{"compound": "In3Ga2P5", "space_group": "Imm2", "method": "GFN1-xTB (tight binding)", "atomic volume [Å³ per atom]": 24.4}